Simulation summary

β-germanium nitride, neutral vacant N site (site 2 of 2), periodic cell with 28 atoms by optB86b-vdW -> calculated largest gap near EF 0.396 eV, calculated energy gap between occupied and unoccupied states 0.000 eV
thenardite (sodium sulfate) (Fddd), Cd at the Na position, 1 in every 8 substituted by HSE06@PBE -> calculated largest gap near EF 3.654 eV, calculated energy gap between occupied and unoccupied states 1.021 eV, net spin magnetization integrated over the cell 0.992 μB, maximum local spin moment 0.278 μB